Computed values

[r²SCAN-D4/SMD//B3LYP-D4] the aqueous cleavage of the Si-Si bond of SiHF2-SiH3 (a cluster model of silicon) by HF with H3O⁺, 3 further explicit waters, etchant at 1 mol/L, its parts already together, associative path (remark: this method missed its lab check): G_rel of the reactant complex (RC) at 25 °C, with the infinitely separated reactants set to zero = 32.5 kJ/mol, Gibbs free energy of the first transition state (Si-F bond formation) relative to the separated reactants at 25 °C = 34.9 kJ/mol, Gibbs free energy change for forming the intermediate adduct from the separated reactants at 25 °C = 36.5 kJ/mol, ΔG‡ measured from the separated reactants at 25 °C (TS2: Si–Si scission and H transfer) = 107.9 kJ/mol, free energy of the product complex with respect to the isolated reactants at 25 °C = -80.4 kJ/mol
[ωB97M-V/SMD//B3LYP-D4] aqueous oxidation of the Si-B bond of SiH2(OH)-BH3⁻ (a cluster model of boron-doped silicon) by peracetic acid with HF, 3 more explicit waters, c(etchant) = 1 mol/L, etchant preassembled, oxidation in one step (remark: this method missed its lab check): G_rel of the reactant complex (RC) at 25 °C, with the infinitely separated reactants set to zero = 15.8 kJ/mol, ΔGTS vs. isolated reactants (Si–O + B–O formation, Si–B + O–O scission, T = 25 °C) = 99.3 kJ/mol, free energy of the product complex with respect to the isolated reactants at 25 °C = -477.7 kJ/mol
[LC-ωPBE-D3(BJ)/SMD//B3LYP-D4] combined attack of HF and H3O⁺ on an AlCl2(H2O)-OAl(OH)2(H2O) cluster representing Al2O3 with Al–O bond rupture in aqueous medium, 3 additional explicit water molecules, 1 M preassociated etchant, incoming ligand binds to the metal first (remark: this method missed its lab check; includes the metal's uptake of water; the metal may hold too few waters; forms with a further bridge, which can be much lower, were left out): G_rel of the reactant complex (RC) at 25 °C, with the infinitely separated reactants set to zero = -77.6 kJ/mol, Gibbs free energy difference ΔG at 25 °C of transition state 1 (Al-F formation accompanied by H transfer) with respect to the sum of the isolated reactants = -43.0 kJ/mol, G_rel of the intermediate after coordination of a new non-water ligand to the metal and before bond cleavage (25 °C, reference: separated reactants) = -100.9 kJ/mol, Gibbs free energy change ΔG on going from the separated reactants to the second TS (Al–O scission) at 25 °C = -55.7 kJ/mol, free energy of the product complex with respect to the isolated reactants at 25 °C = -67.4 kJ/mol
[ωB97M-V/SMD//B3LYP-D4] the aqueous cleavage of the Ge-H bond of Ge(GeH3)(SiH3)2-H (a cluster model of SiGe) by F⁻, 3 further explicit waters, etchant at 1 mol/L, direct path with no adduct (remark: this method missed its lab check): G_rel of the reactant complex (RC) at 25 °C, with the infinitely separated reactants set to zero = 35.1 kJ/mol, free energy barrier measured from the isolated reactants at 25 °C for forming Ge–F and breaking Ge–H with H transfer = 181.4 kJ/mol, free energy of the product complex with respect to the isolated reactants at 25 °C = 53.8 kJ/mol
[r²SCAN-D4/SMD//B3LYP-D4] acid hydrolysis of the Si-O bond of Si(C6H5)(OH)2-OSiH3 by H3O⁺ in water (cluster model of a low-k film or silane monolayer), 3 added explicit waters, c(etchant) = 1 mol/L, along the associative path (remark: this method missed its lab check; probably too high, as the hydronium must stay beside the bond): G_rel of the reactant complex (RC) at 25 °C, with the infinitely separated reactants set to zero = 23.8 kJ/mol, Gibbs free energy difference ΔG at 25 °C of transition state 1 (Si-O formation accompanied by H transfer) with respect to the sum of the isolated reactants = 77.0 kJ/mol, Gibbs free energy change for forming the intermediate adduct from the separated reactants at 25 °C = 76.5 kJ/mol, G(TS2) − G(separated reactants) for Si–O bond breaking with H transfer at 25 °C = 74.0 kJ/mol, free energy of the product complex with respect to the isolated reactants at 25 °C = 43.8 kJ/mol
[PBE0-D3(BJ)/SMD//B3LYP-D4] the aqueous cleavage of the Si-Si bond of Si(OH)3-SiH(SiH3)2 (a cluster model of silicon) by water, 3 further explicit waters, in pure water, associative path (remark: this method missed its lab check): G_rel of the reactant complex (RC) at 25 °C, with the infinitely separated reactants set to zero = 4.4 kJ/mol, relative Gibbs energy of intermediate 1 (adduct, 25 °C, separated reactants = 0) = 52.8 kJ/mol, ΔG‡ measured from the separated reactants at 25 °C (TS2: Si–Si scission and H transfer) = 79.7 kJ/mol, relative free energy of the bond-cleaved second intermediate bearing a new group on its center (25 °C, sum of isolated reactants set to zero) = 44.9 kJ/mol, free energy of the product complex with respect to the isolated reactants at 25 °C = -65.1 kJ/mol
[DLPNO-CCSD(T)/CBS//B3LYP-D4 plus ωB97M-V/SMD solvation] wet-etch step in which HF in water breaks the Si-O bond of the SiO2 cluster model Si(OH)2F-OSi(OH)3, no additional explicit H2O molecules, 1 mol/L etchant, associative route (remark: this method missed its lab check): G_rel of the reactant complex (RC) at 25 °C, with the infinitely separated reactants set to zero = 6.4 kJ/mol, Gibbs free energy difference ΔG at 25 °C of transition state 1 (Si-F formation accompanied by H transfer) with respect to the sum of the isolated reactants = 102.1 kJ/mol, Gibbs free energy change for forming the intermediate adduct from the separated reactants at 25 °C = 4.5 kJ/mol, G(TS2) − G(separated reactants) for Si–O bond breaking with H transfer at 25 °C = 104.7 kJ/mol, free energy of the product complex with respect to the isolated reactants at 25 °C = -6.5 kJ/mol
[LC-ωPBE-D3(BJ)/SMD//B3LYP-D4] reaction in which H2O2 oxidizes the Si-Si bond of the silicon model cluster SiH(SiH3)2-SiH3 in water, stepwise oxidation mechanism, 4 additional explicit waters, etchant concentration 1 mol/L (remark: this method missed its lab check): G_rel of the reactant complex (RC) at 25 °C, with the infinitely separated reactants set to zero = 30.4 kJ/mol, ΔG(INT) vs. separated reactants (bond intact, 25 °C) = 103.7 kJ/mol, relative Gibbs energy of TS2 at 25 °C (forming Si–O, breaking Si–Si and O–O, 2 H transfers, separated reactants = 0) = 157.3 kJ/mol, free energy of the product complex with respect to the isolated reactants at 25 °C = -444.8 kJ/mol
[PBE0-D3(BJ)/SMD//B3LYP-D4] aqueous cleavage of the Si-Cl bond of Si(OSiH3)(OH)2-Cl (a cluster model of SiO2 with leftover Cl) by HF, 3 added explicit waters, c(etchant) = 1 mol/L, along the associative path (remark: this method missed its lab check): G_rel of the reactant complex (RC) at 25 °C, with the infinitely separated reactants set to zero = 12.7 kJ/mol
[r²SCAN-D4/SMD//B3LYP-D4] aqueous reaction of water with the SiO2 model cluster Si(OSiH3)(OH)2-OSiH3 that breaks the Si–O bond, in water alone, 1 additional explicit solvent water, associative mechanism (remark: this method missed its lab check): G_rel of the reactant complex (RC) at 25 °C, with the infinitely separated reactants set to zero = 8.2 kJ/mol, first transition-state Gibbs energy referenced to infinitely separated reactants (silicon–oxygen bond formation and 2 hydrogen transfers, 25 °C) = 100.4 kJ/mol, Gibbs free energy change for forming the intermediate adduct from the separated reactants at 25 °C = 75.0 kJ/mol, Gibbs free energy change ΔG on going from the separated reactants to the second TS (Si–O scission) at 25 °C = 75.9 kJ/mol, free energy of the product complex with respect to the isolated reactants at 25 °C = 22.3 kJ/mol
[LC-ωPBE-D3(BJ)/SMD//B3LYP-D4] rupture of the Sc-N linkage in the ScF2(H2O)-NHSc(OH)2(H2O) cluster (a model of ScN) by H2O2 with its O-O bond intact, in water, 3 additional explicit water molecules, 1 M etchant, pathway in which the metal first binds the incoming group (remark: this method missed its lab check; includes the metal's uptake of water; the metal may hold too few waters; forms with a further bridge, which can be much lower, were left out): G_rel of the reactant complex (RC) at 25 °C, with the infinitely separated reactants set to zero = -67.5 kJ/mol, Gibbs free energy difference ΔG at 25 °C of transition state 1 (Sc-O formation accompanied by H transfer) with respect to the sum of the isolated reactants = -40.6 kJ/mol, G_rel of the intermediate after coordination of a new non-water ligand to the metal and before bond cleavage (25 °C, reference: separated reactants) = -79.5 kJ/mol, G(TS2) − G(separated reactants) for Sc–N bond breaking with H transfer at 25 °C = -35.5 kJ/mol, free energy of the product complex with respect to the isolated reactants at 25 °C = -143.5 kJ/mol
[LC-ωPBE-D3(BJ)/SMD//B3LYP-D4] aqueous reaction of water with the CdSe model cluster Cd(OH)(H2O)2-SeH that breaks the Cd–Se bond, hydrolyzed in pure water, 3 more waters included explicitly (remark: this method missed its lab check; includes the metal's uptake of water; the metal may hold too few waters): G_rel of the reactant complex (RC) at 25 °C, with the infinitely separated reactants set to zero = -2.3 kJ/mol, ΔG‡ (Cd–Se cleavage, 25 °C, vs. separated reactants) = 52.2 kJ/mol, free energy of the product complex with respect to the isolated reactants at 25 °C = 46.1 kJ/mol